Computed values

With WC, we obtain for ZrTiNi2Si2 (P-4m2) (in the ZrTiPt2Si2 lattice) a hole conductivity effective mass (directional harmonic mean) of 0.802 mₑ. Calculations on Si3GeO8 (I-42m) with rev-vdW-DF2 yield a hole conductivity effective mass (directional harmonic mean) of 2.635 mₑ. Calculations on Mg3CdSn2O6 (P4mm) with TASK yield a hole conductivity effective mass (directional harmonic mean) of 1.319 mₑ. Calculations on MgAg2SiTe4 (I-42m) (uniaxial strain ∥ [110]: -1.5%, transverse dimensions constant) with N12 yield a hole conductivity effective mass (directional harmonic mean) of 0.244 mₑ, an energy difference ΔE with respect to the unstrained lattice of 1.625 meV/atom and a uniaxial tensile stress (negative in compression) of -1.019 GPa. Calculations on zirconium molybdate (P-3m1) (uniaxial strain ε = +1% along [1-100]) with AK13 (remark: doubtful) yield a hole conductivity effective mass (directional harmonic mean) of 5.075 mₑ. With rev-vdW-DF2, we obtain for InGaAlTe3 (Cm) (biaxial ε_∥ = +2.4%, (001) plane) a hole conductivity effective mass (directional harmonic mean) of 0.611 mₑ, an energy difference ΔE with respect to the unstrained lattice of 5.777 meV/atom and a ⟨σ_∥⟩ (tension positive) of 1.124 GPa. Calculations on carbon dioxide (P42/mnm) (at a pressure of 1.5 GPa) with PBEsol+D3(BJ) (remark: doubtful) yield a hole conductivity effective mass (directional harmonic mean) of 2.614 mₑ. With DFT-LDA, we obtain for W4SeTe7 (Pm) (+1.6% uniaxial strain along [100]) a hole conductivity effective mass (directional harmonic mean) of 1.193 mₑ.